Task: estimate the r2SCAN+rVV10 result for LaNi2Au3Sb4 (Pm, monoclinic).
Answer: formation energy from the elements -0.32 eV atom⁻¹

Task: estimate the r2SCAN+rVV10 result for FeAlSb (P4/nmm).
Answer: formation energy from the elements -0.09 eV atom⁻¹

Task: estimate the r2SCAN+rVV10 result for Sn3Se5 (C2/m, monoclinic).
Answer: formation energy from the elements -0.41 eV atom⁻¹

Q: What does DFT (r2SCAN) give for LaBiFe2O6 (R3)?
A: The total magnetic moment per atom is 0.00 μB per atom.

Task: estimate the DFT (r2SCAN) result for Ca4NiIr3O14 (R-3m).
Answer: G 84 GPa and Young's modulus of elasticity 214 GPa

Task: estimate the r2SCAN+rVV10 result for Sn2Ge2Sb5 (P-3m1, trigonal).
Answer: formation energy from the elements 0.04 eV atom⁻¹

Task: estimate the r2SCAN+rVV10 result for Hf8Mo8Te35 (P-3) (no spin).
Answer: ρ 7.37 g/cm3 and cohesive energy per atom 4.29 eV atom⁻¹

Q: What does hybrid DFT (HSE06) give for Cs4GeO3(NH2)2 (P21/c)?
A: The calculated energy band gap is 3.80 eV.

Q: What does r2SCAN+rVV10 give for ZrRuP2 (Pnma, orthorhombic) (no spin)?
A: The formation energy from the elements is -0.87 eV atom⁻¹.

Task: estimate the DD-RSH-CAM with spin-orbit coupling result for lithium diarsenate (Li4As2O7) (P-1, triclinic).
Answer: calculated smallest vertical gap relative to the band gap E_g, both from DD-RSH-CAM 0.05 eV

Q: What does r2SCAN+rVV10 give for ZnSnS (I4_1md, tetragonal)?
A: The formation energy from the elements is -0.17 eV atom⁻¹.

Q: What does DFT (r2SCAN) give for the (109) surface plane of Co2Be (I4/mmm, tetragonal)?
A: The surface energy per unit area is 2.59 J/m^2.